DFT results

Task: estimate the optB88-vdW on rev-vdW-DF2 geometries result for an ordered monolayer of the thiol C8H18S (R-SH → RS* + ½ H2, R = octyl) on bare Pt(111) surface (4.28 molecules/nm², 2 per cell) (remark: not checked against measurements).
Answer: grafting energy per molecule from the vapour onto the ungrafted surface (favourable when negative) -2.30 eV

Task: estimate the harmonic transition-state theory on optB88-vdW//rev-vdW-DF2 result for TaBr4(a) → TaBr3(a) + Br(a) on the Al-terminated (110) face of Al3Ta (remark: the same calculation in rev-vdW-DF2 missed its lab check on barriers).
Answer: 200 °C forward rate constant, log10(k/s⁻¹) 9.3, 300 °C forward rate constant, log10(k/s⁻¹) 9.9, 400 °C forward rate constant, log10(k/s⁻¹) 10.4 and log10(k_rev/s⁻¹) at 300 °C, per site at unit coverages 8.1

Task: estimate the PBE0-D3(BJ) on r²SCAN+rVV10 geometries result for the reaction Si-N + NH3 → Si-NH2 + H-N of one molecule with one Si-N bond in hydrogenated amorphous silicon carbonitride (SiCN:H) with 21% H (modelled as Si46N32C26H28) (at one 1.84 Å bond picked for a low transition state, with the attacked Si bonded to 1 N and 3 C, and the leaving N to 3 Si at angles of 84° and 132° to the bond) (remark: the same calculation in r2SCAN+rVV10 missed its lab check on reaction energies; the glass is a bond-switching model; this glass's gap and easiest reactions may be those of defects).
Answer: product-state energy with the free molecule plus empty glass as the zero of energy (negative = more stable) -1.10 eV

Task: estimate the HSE06 result for O-vacancy defect near the interface between Al2O3 and Al0.25Ga0.75N(0001) (Al2O3/Al0.25Ga0.75N interface #1 (Ga-polar, (0001)), 2.7 Å on the amorphous Al2O3 side, bonded to 4 Al) (remark: one site in one model; includes a wider rearrangement of the stack; not converged with the cell's size; a lower structure may be missing; this method missed its lab check; includes rebonding).
Answer: configuration coordinate displacement ΔQ for the +2/0 transition 17.8 amu^½ Å